First-principles data

formula & case & functional & remark & result \\
\hline
polar orthorhombic (Pca21) Hf0.5Zr0.5O2 with Nb on 12.5% of the cation sites and N on 6.25% of the anion sites & stress-free, one quasi-random Hf14Zr14Nb4O60N4 cell, uniform polarization reversal through the tetragonal structure & r2SCAN meta-GGA & not checked against measurements; the tetragonal structure is distorted & polarisation switching barrier 52.8 meV per formula unit; energy difference between the reversed and initial states at fixed dopant positions -1.9 meV per formula unit; half the switched polarization along c 52.3 μC/cm² \\
Ca-substituted polar orthorhombic HfO$_{2}$ with Ca on 3.12% of cation sites and 1.56% of the O sites vacant to compensate it & ε = +1% (biaxial), (001) film, Hf$_{31}$CaO$_{63}$ SQS supercell, uniform P reversal, spacer and polar layers trading places & HSE06 on r2SCAN+rVV10 geometries & not checked against measurements; may be too low, as this method's own top may lie elsewhere & polarisation switching barrier 21.2 meV per formula unit \\
Ge-alloyed polar Pca2₁ Hf$_{0.5}$Zr$_{0.5}$O$_{2}$ with Ge on 6.25% of cation sites & (111) film, biaxial strain ε = +1%, one Hf$_{15}$Zr$_{15}$Ge$_{2}$O$_{64}$ quasirandom cell, lowest-lying unconstrained +P to −P path found, 32 f.u. & r2SCAN meta-GGA & not checked against measurements; the saddle is unconfirmed & polarisation switching barrier 12.3 meV per formula unit \\
wurtzite GaN alloyed with B at 8.33% of the cation sites & (0001) film, biaxial strain ε = -2%, one Ga$_{44}$B$_{4}$N$_{48}$ quasirandom cell, lowest-lying unconstrained +P to −P path found, 48 f.u. & GGA-PBEsol & not checked against measurements & polarisation switching barrier 120.6 meV per formula unit \\